Simulation summary

Compound; System; Theory; Smallest B-Al spacing around the B solute [Å]; Smallest B-Sc spacing around the B solute [Å]; Voronoi cell volume of the B solute [Å³]
interstitial B at the Σ5 (310)[001] STGB in L1_2-ordered Al3Sc; most stable site, one solute atom per 1.06 nm²; r2SCAN meta-GGA; 2.10; 2.27; 10.9